Computed values

GGA-PBEsol predicts that CdHgZn2S4 [P1, no. 1] (P1-ordered, unlike-pair fraction 58%) has a cell volume per atom of 22.0 Å3/atom.

GGA-PBEsol gives Y2Hf2O5Se2 [I4/mmm, no. 139] (at 4 GPa) a lattice parameter a of 3.883 angstrom, a mass density of 7.144 g cm⁻³, an average nearest-neighbor distance of 2.235 angstrom and an average distance from the Hf site to its 5 nearest neighbors of 2.004 angstrom.

GGA-PBEsol predicts that BaCaHf2O6 [P4/mmm, no. 123] has a mass density of 7.546 g cm⁻³, an average nearest-neighbor distance of 2.222 angstrom, a lattice parameter a of 5.813 angstrom, a unit cell dimension c of 4.105 angstrom and an average distance from the Ba site to its 12 nearest neighbors of 2.923 angstrom.

optB88-vdW gives HfTiS4 [P-3m1, no. 164] (-1.2% axial strain in the [0001] direction) a computed Eg of 0.26 eV.